Calculated properties

RbNiThS3 in Cmcm, #63 was studied in r2SCAN+rVV10, where its band centre from the valence band top (filled shells, Th 5f) equals -2.00 eV, its electrons per atom (filled shells, S 3p) equals 4.7 and its band centre from the valence band top (filled shells, S 3p) equals -3.16 eV.